Relaxed structures from a DFT study of these cases:
- bis(hexafluoroacetylacetonato)copper adsorbed on amorphous SiO2 with 4.1 OH per nm²
- the reaction O-H* + Cu(hfac)2 → O-Cu(hfac)* + Hhfac (Cu(hfac)2 = bis(hexafluoroacetylacetonato)copper) on amorphous SiO2 with 4.1 OH per nm²

They can include metastable forms and reference structures, such as a clean host or a free molecule. Learned potentials proposed many of the starting structures, and made any amorphous part.

A slab (C10CuF12H26O124Si58, net moment 1 μB), relaxed in r2SCAN+rVV10 with the first 68 atoms held:
231
Lattice="16.9037 0 0 -0.0083 17.1644 0 0 0 32.5" pbc="T T F"
H 10.616 1.342 6
H 2.16 9.924 6
H 2.668 0.668 6.221
H 15.612 7.37 6.189
H 7.798 8.538 6.236
H 11.116 9.25 6.221
H 7.156 15.953 6.189
H 16.245 17.12 6.236
O 8.445 7.943 6.618
O 16.893 16.526 6.618
O 2.127 1.013 6.933
O 10.575 9.595 6.933
O 16.772 5.327 7.092
O 8.316 13.909 7.092
H 2.018 3.974 7.212
H 10.465 12.556 7.212
Si 10.798 1.415 7.449
Si 15.903 6.655 7.436
Si 2.342 9.997 7.449
Si 7.447 15.237 7.436
O 12.301 2.023 7.744
Si 9.534 8.569 7.654
O 3.845 10.605 7.744
Si 1.078 17.151 7.654
H 5.013 0.811 7.884
H 13.461 9.393 7.884
Si 1.007 4.649 8.027
Si 9.455 13.231 8.027
O 9.667 2.399 8.086
O 14.518 6.223 8.148
O 2.218 8.501 8.092
O 1.211 10.981 8.086
O 6.062 14.805 8.148
O 10.665 17.083 8.092
O 10.306 7.273 8.21
O 1.85 15.855 8.21
O 16.693 7.598 8.481
O 8.237 16.18 8.481
O 14.925 2.126 8.704
O 6.469 10.708 8.704
O 0.375 0.865 8.784
O 1.732 5.891 8.81
O 8.822 9.447 8.784
O 10.179 14.474 8.81
O 10.386 4.781 8.875
O 1.93 13.363 8.875
Si 13.327 1.973 9.001
O 0.263 3.551 8.951
Si 1.32 7.47 8.968
Si 4.871 10.555 9.001
O 8.71 12.133 8.951
Si 9.767 16.052 8.968
Si 16.445 2.143 9.301
Si 9.608 3.451 9.312
Si 10.825 6.255 9.347
Si 7.989 10.725 9.301
Si 1.152 12.034 9.312
Si 2.369 14.837 9.347
O 13.062 0.506 9.647
O 4.605 9.089 9.647
O 8.096 3.811 9.835
O 16.543 12.393 9.835
O 12.956 3.131 10.101
O 4.5 11.713 10.101
O 10.351 2.717 10.562
O 1.894 11.3 10.562
O 10.039 6.651 10.685
O 1.583 15.233 10.685
Si 5.171 0.869 9.33
Si 13.626 9.447 9.33
O 6.307 1.991 9.455
O 14.76 10.57 9.459
O 12.415 6.215 9.66
Si 14.006 6.522 9.672
O 3.959 14.795 9.66
Si 5.546 15.111 9.666
O 14.198 8.087 9.987
O 5.737 16.673 9.988
O 3.824 1.233 10.158
O 12.275 9.811 10.153
O 1.26 7.872 10.536
O 9.691 16.474 10.527
Si 7 2.894 10.568
Si 15.45 11.476 10.573
O 14.895 5.771 10.817
O 6.437 14.354 10.807
O 16.494 1.976 10.902
O 8.028 10.567 10.904
Si 13.207 0.087 11.211
Si 4.749 8.679 11.215
O 5.819 3.755 11.277
O 14.274 12.337 11.284
O 6.167 7.998 11.509
O 10.558 11.106 11.538
O 14.606 16.544 11.493
O 7.906 1.98 11.57
O 2.108 2.523 11.563
O 16.36 10.564 11.572
Si 3.266 1.394 11.674
Si 13.169 2.987 11.708
O 3.536 7.757 11.718
Si 11.72 9.98 11.668
Si 4.715 11.586 11.703
O 11.971 16.337 11.698
O 0.149 4.371 11.782
O 8.605 12.961 11.756
Si 9.461 2.366 11.906
Si 0.558 2.794 11.921
Si 1.01 10.94 11.911
Si 9.016 11.383 11.906
Si 10.41 16.698 11.948
O 14.645 3.506 12.034
Si 15.513 4.864 12.019
Si 1.964 8.096 11.967
Si 7.074 13.457 11.997
O 13.129 1.431 12.098
Si 10.061 7.345 12.144
O 4.668 10.031 12.102
O 6.185 12.11 12.072
Si 1.599 15.926 12.144
O 11.175 8.54 12.216
O 2.723 17.114 12.222
O 8.628 8.024 12.394
O 0.168 16.609 12.368
O 10.193 1.058 12.494
O 1.742 9.628 12.491
O 4.448 1.994 12.646
O 12.891 10.583 12.642
Si 5.19 3.447 12.745
O 12.17 3.734 12.738
O 3.712 12.35 12.716
O 9.357 3.682 12.83
Si 7.092 7.88 12.829
Si 13.635 12.035 12.753
Si 15.539 16.426 12.807
O 0.925 12.245 12.856
O 9.854 15.762 13.135
O 1.43 7.163 13.167
O 10.232 6.181 13.266
O 12.601 13.139 13.34
O 1.758 14.764 13.27
O 0.363 2.226 13.411
O 4.139 4.532 13.354
O 6.767 6.401 13.397
O 8.819 10.838 13.403
O 15.254 14.936 13.36
O 15.401 5.414 13.536
O 6.993 14.035 13.516
O 6.497 3.64 13.707
O 14.938 12.205 13.724
O 15.261 0.471 13.871
Si 9.683 4.809 13.946
O 6.81 9.113 13.876
Si 1.221 13.39 13.961
Si 12.195 3.637 14.391
Si 6.837 5.104 14.372
H 4.56 10.152 14.447
Si 3.743 12.243 14.363
Si 15.285 13.668 14.377
Si 16.168 1.707 14.47
Si 7.749 10.311 14.489
H 13.108 1.612 14.725
Si 1.917 7.22 14.731
O 11.927 15.292 14.706
Si 10.377 15.781 14.679
O 15.225 2.97 14.811
Si 4.098 5.214 14.848
O 3.463 6.683 14.766
O 3.871 10.695 14.848
Si 6.496 13.21 14.833
Si 12.545 13.804 14.849
F 6.078 0.372 14.88
O 12.281 2.083 14.882
O 10.787 4.192 14.928
Si 14.932 4.587 14.885
O 8.366 5.045 14.873
O 6.903 11.637 14.902
O 2.363 12.82 14.939
O 4.893 13.216 14.928
O 16.813 13.613 14.893
O 13.319 4.619 14.963
H 10.929 0.79 15.112
H 2.394 9.4 15.14
O 10.285 0.094 15.354
O 5.623 5.301 15.438
O 1.795 8.679 15.379
O 14.075 13.92 15.429
O 1.024 6.187 15.614
O 9.587 14.696 15.56
O 0.112 1.198 15.751
O 3.121 4.368 15.842
O 8.478 9.652 15.765
H 8.634 14.687 15.782
F 4.995 1.938 15.922
H 1.527 5.416 15.922
O 11.667 12.89 15.851
H 10.758 13.218 15.94
H 3.236 3.421 15.953
C 5.826 0.88 16.089
H 16.354 5.777 16.075
O 7.11 14.071 16.068
O 15.532 5.264 16.195
H 9.145 10.149 16.243
H 16.543 0.765 16.464
F 14.07 0.043 16.586
C 7.142 1.271 16.78
F 5.157 17.127 16.799
H 6.613 3.341 16.897
O 7.877 0.274 17.013
H 6.86 13.881 16.975
C 7.386 2.608 17.068
Cu 9.69 0.405 17.63
C 8.609 3.017 17.607
F 9.861 5.036 17.619
O 9.636 2.32 17.796
F 7.707 5.231 17.758
O 11.594 0.471 17.906
C 13.798 16.89 17.877
F 9.342 13.005 17.959
C 12.295 16.607 18.04
C 8.756 4.47 18.095
F 14.567 15.844 18.191
C 11.886 15.301 18.303
O 9.546 15.753 18.283
H 12.623 14.523 18.419
C 10.535 14.996 18.452
F 14.186 0.762 18.625
C 10.139 13.576 18.891
F 11.184 12.772 19.076
F 8.836 4.459 19.437
F 9.44 13.628 20.03

A slab (H24O120Si58), relaxed in r2SCAN+rVV10 with the first 68 atoms held:
202
Lattice="16.9037 0 0 -0.0083 17.1644 0 0 0 32.5" pbc="T T F"
H 10.616 1.342 6
H 2.16 9.924 6
H 2.668 0.668 6.221
H 15.612 7.37 6.189
H 7.798 8.538 6.236
H 11.116 9.25 6.221
H 7.156 15.953 6.189
H 16.245 17.12 6.236
O 8.445 7.943 6.618
O 16.893 16.526 6.618
O 2.127 1.013 6.933
O 10.575 9.595 6.933
O 16.772 5.327 7.092
O 8.316 13.909 7.092
H 2.018 3.974 7.212
H 10.465 12.556 7.212
Si 10.798 1.415 7.449
Si 15.903 6.655 7.436
Si 2.342 9.997 7.449
Si 7.447 15.237 7.436
O 12.301 2.023 7.744
Si 9.534 8.569 7.654
O 3.845 10.605 7.744
Si 1.078 17.151 7.654
H 5.013 0.811 7.884
H 13.461 9.393 7.884
Si 1.007 4.649 8.027
Si 9.455 13.231 8.027
O 9.667 2.399 8.086
O 14.518 6.223 8.148
O 2.218 8.501 8.092
O 1.211 10.981 8.086
O 6.062 14.805 8.148
O 10.665 17.083 8.092
O 10.306 7.273 8.21
O 1.85 15.855 8.21
O 16.693 7.598 8.481
O 8.237 16.18 8.481
O 14.925 2.126 8.704
O 6.469 10.708 8.704
O 0.375 0.865 8.784
O 1.732 5.891 8.81
O 8.822 9.447 8.784
O 10.179 14.474 8.81
O 10.386 4.781 8.875
O 1.93 13.363 8.875
Si 13.327 1.973 9.001
O 0.263 3.551 8.951
Si 1.32 7.47 8.968
Si 4.871 10.555 9.001
O 8.71 12.133 8.951
Si 9.767 16.052 8.968
Si 16.445 2.143 9.301
Si 9.608 3.451 9.312
Si 10.825 6.255 9.347
Si 7.989 10.725 9.301
Si 1.152 12.034 9.312
Si 2.369 14.837 9.347
O 13.062 0.506 9.647
O 4.605 9.089 9.647
O 8.096 3.811 9.835
O 16.543 12.393 9.835
O 12.956 3.131 10.101
O 4.5 11.713 10.101
O 10.351 2.717 10.562
O 1.894 11.3 10.562
O 10.039 6.651 10.685
O 1.583 15.233 10.685
Si 5.177 0.868 9.329
Si 13.626 9.447 9.329
O 6.315 1.986 9.454
O 14.759 10.571 9.457
O 12.415 6.216 9.66
Si 14.006 6.524 9.671
O 3.959 14.794 9.661
Si 5.547 15.11 9.667
O 14.199 8.088 9.987
O 5.738 16.671 9.989
O 3.831 1.236 10.158
O 12.275 9.808 10.153
O 1.257 7.875 10.535
O 9.697 16.459 10.533
Si 7.004 2.892 10.569
Si 15.446 11.479 10.572
O 14.898 5.771 10.812
O 6.436 14.356 10.815
O 16.493 1.977 10.902
O 8.023 10.567 10.903
Si 13.2 0.094 11.215
Si 4.747 8.676 11.214
O 5.818 3.754 11.27
O 14.268 12.339 11.279
O 6.162 7.986 11.5
O 10.556 11.104 11.533
O 14.607 16.567 11.5
O 7.908 1.985 11.575
O 2.109 2.526 11.55
O 16.357 10.567 11.572
Si 3.266 1.398 11.67
Si 13.171 2.999 11.705
O 3.531 7.759 11.719
Si 11.72 9.98 11.668
Si 4.714 11.583 11.701
O 11.973 16.338 11.707
O 0.153 4.372 11.78
O 8.603 12.959 11.757
Si 9.467 2.361 11.911
Si 0.56 2.795 11.915
Si 1.007 10.945 11.909
Si 9.016 11.381 11.903
O 14.65 3.51 12.034
Si 15.518 4.869 12.014
Si 1.959 8.101 11.966
Si 7.074 13.456 12.002
Si 10.405 16.679 11.964
O 13.12 1.442 12.104
Si 10.058 7.346 12.143
O 4.672 10.028 12.103
O 6.181 12.111 12.074
Si 1.599 15.93 12.142
O 11.173 8.54 12.219
O 2.724 17.118 12.219
O 8.625 8.032 12.378
O 0.171 16.619 12.367
O 10.192 1.047 12.491
O 1.741 9.634 12.491
O 12.889 10.587 12.641
O 4.439 2.004 12.652
Si 5.184 3.458 12.737
O 12.175 3.763 12.725
O 3.705 12.343 12.712
O 9.371 3.672 12.845
Si 7.093 7.865 12.815
Si 13.631 12.042 12.751
Si 15.542 16.437 12.81
O 0.922 12.251 12.851
O 1.421 7.172 13.167
O 9.856 15.744 13.152
O 4.134 4.551 13.335
O 10.213 6.185 13.268
O 12.599 13.144 13.343
O 1.758 14.77 13.27
O 0.375 2.223 13.406
O 6.783 6.382 13.374
O 8.818 10.828 13.397
O 15.261 14.945 13.353
O 15.412 5.431 13.527
O 6.997 14.018 13.53
O 6.482 3.638 13.709
O 14.941 12.211 13.713
O 15.269 0.48 13.882
O 6.803 9.09 13.869
Si 9.68 4.809 13.957
Si 1.216 13.395 13.958
Si 12.202 3.663 14.379
Si 6.837 5.099 14.371
H 4.529 10.138 14.417
Si 3.73 12.233 14.356
Si 15.282 13.674 14.37
H 13.003 1.575 14.461
Si 16.174 1.725 14.469
Si 7.747 10.287 14.474
Si 1.911 7.238 14.729
O 11.914 15.292 14.726
Si 10.362 15.788 14.717
O 15.247 2.998 14.806
Si 4.096 5.237 14.828
O 3.459 6.706 14.758
O 3.855 10.685 14.841
Si 6.491 13.174 14.83
O 12.302 2.109 14.855
O 10.806 4.228 14.937
Si 14.94 4.61 14.878
O 8.36 5.038 14.881
O 6.884 11.6 14.888
O 2.358 12.821 14.936
O 4.887 13.197 14.924
O 16.81 13.619 14.89
Si 12.539 13.809 14.856
O 13.329 4.645 14.951
H 2.384 9.417 15.137
H 10.823 0.802 15.159
O 10.215 0.08 15.376
O 5.616 5.326 15.422
O 1.784 8.697 15.376
O 14.076 13.927 15.419
O 1.026 6.205 15.621
O 9.584 14.672 15.589
O 8.491 9.633 15.746
O 0.123 1.225 15.753
O 3.114 4.383 15.815
O 11.668 12.879 15.848
H 8.639 14.673 15.812
H 3.166 3.426 15.855
H 1.531 5.428 15.911
H 10.79 13.263 16.011
H 16.358 5.798 16.078
H 9.254 10.078 16.121
O 7.087 13.997 16.103
O 15.532 5.289 16.192
H 16.558 0.874 16.511
H 6.727 13.805 16.972
